* Pd2Au3CuSn6 (110) surface (C2/m), 12.3 Å film: r²SCAN+SOC average DOS within approximately ±0.2 eV of the Fermi level 0.434 states/eV per atom
* NbRh2Al (P4/mmm): HSE06 average DOS within approximately ±0.2 eV of the Fermi level 0.438 states/eV per atom, average Fermi velocity 6.954 10⁵ m/s
* Cu3BiS4 (Pmn21), (010) surface, 13.0 Å film: HSE06 average DOS within approximately ±0.2 eV of the Fermi level 0.521 states/eV per atom
* La2AgSi, (010)-oriented film, about 9 Å thick (on the ordered crystal's own axes), with Au for the outermost Ag: PBEsol average DOS within approximately ±0.2 eV of the Fermi level 1.053 states/eV per atom
* SrAu2AgAl2, (11-20) film, about 9 Å thick, with Li for the outermost Ag: HSE06 (remark: doubtful) average DOS within approximately ±0.2 eV of the Fermi level 0.389 states/eV per atom
* TiTaWAl, (110) film, about 12 Å thick, with Ga for the outermost Al: PBEsol average DOS within approximately ±0.2 eV of the Fermi level 0.765 states/eV per atom
* Sc5As4Se (Immm): rev-vdW-DF2 average DOS within approximately ±0.2 eV of the Fermi level 0.218 states/eV per atom
* CuInSn (110) surface (F-43m), 13.4 Å film: GAM average DOS within approximately ±0.2 eV of the Fermi level 0.331 states/eV per atom
* TaCrGaC (P-3m1): r2SCAN average DOS within approximately ±0.2 eV of the Fermi level 0.537 states/eV per atom
* TiVC (11-20) surface (R3m), 7.5 Å film: PBEsol average DOS within approximately ±0.2 eV of the Fermi level 0.949 states/eV per atom
* Mg3ZnAl3Ge2 (P-62m), (10-10) surface, 5.8 Å film: r2SCAN average DOS within approximately ±0.2 eV of the Fermi level 0.514 states/eV per atom
* MnFe3 (0001) surface (P6_3/mmc), 5.8 Å film: HSE06 average DOS within approximately ±0.2 eV of the Fermi level 0.498 states/eV per atom, spin polarization around the Fermi energy -26.30 %, largest on-site spin moment 4.241 μB